1. substitutional Ru at the Ni site of the Σ5 (310)[001] symmetric tilt grain boundary in CsCl-type NiAl, substitutional at a Ni site 1.2 Å from the GB plane, one solute per 0.78 nm²: r2SCAN (remark: not checked against measurements) energy of the segregated solute minus that of the solute on a substitutional site in bulk NiAl 0.28 eV